Simulation summary

r²SCAN predicts that a Σ11(113) grain boundary in Ir with substitutional Si at the loose site has a segregation energy per defect of -0.269 eV, a grain boundary energy of 0.246 J/m², an excess volume per unit area of 1.22 Å and an area-specific resistance (ASR) of 1.124 fΩ m².
r²SCAN gives a Σ9(221) boundary in molybdenum with its spacious atomic site left vacant a segregation energy per defect of -0.546 eV, a grain boundary energy of 3.61 J/m² and an excess volume per unit area of 0.847 Å.
CCSD(T) (PySCF, jul-cc-pV(D+d)Z) gives the F2(H3C)Si–OSiF3 species a BDE(Si–O) of 6.039 eV and a reaction energy with a CF radical of -1.392 eV.
PET-MAD (a learned potential) gives interfacial gallium migration via the Si⁰-Si²⁺-O route in Si(001)/SiO2 (structural model A, entry 34, d_Si-Si = 2.38 Å, θ_Si-O-Si = 142°) a total-energy change for the migration step of -2.50 eV and an E_mig of 0.0122 eV.
BEEF-vdW (VASP) gives O2 on the (0001) face of titanium with 3/8 of a monolayer of O adatoms at sites away from the pair an O2 dissociation activation energy E_a of 0.00 eV, a dissociative adsorption energy of O2 of -10.6 eV and a WF before O2 adsorption of 4.59 eV.
r2SCAN (our DFT code) predicts that O2 on Pt(111), with oxygen at 1/2 ML has an O2 dissociation activation energy E_a of 1.3 eV, a dissociative adsorption energy of O2 of 0.135 eV and a WF before O2 adsorption of 6.04 eV.
PET-MAD (a learned potential) gives a Σ9(114) grain boundary in Cu with S in hole 3 and its roomy atom taken out and its tight atom taken out a segregation energy per defect of -0.76 eV and an excess volume per unit area of 0.827 Å.
PET-MAD (a learned potential) gives the Ru(10-13) GB a grain boundary energy of 0.623 J/m² and an excess volume per unit area of 0.125 Å.